Simulation summary

free pair of neutral chlorine and mercury atoms, lowest electronic state found, classical scattering, repulsive part of the potential, vs. center-of-mass energy; scalar-relativistic CCSD(T) (remark: not checked against measurements); σ_MT(E = 100 eV) 4.37 Å²; σ_MT(E = 300 eV) 2.72 Å²; σ_MT(E = 1000 eV) 1.48 Å²